crystal & symmetry & case & method & DOS within ~0.4 eV of E$_{F}$ [states/eV per atom] \\
\hline
B$_{5}$Cr$_{2}$Ir$_{3}$ & Imm2, orthorhombic & neutral antisite Ir on the Cr sublattice (IrCr), 50-atom supercell & hybrid DFT (HSE06) & 0.340 \\
Ca$_{2}$Pd$_{3}$Sb & P6$_{3}$/mmc, hexagonal & - & HSE12s & 0.432 \\